{"compound": "HfMg10Zr", "space_group": "C2/m", "method": "r2SCAN meta-GGA", "energy of formation [eV/atom]": 0.1}